First-principles data

r²SCAN run on KYP₄O₁₂ in C2/c, monoclinic finished: formation energy from the elements = -2.7 eV per atom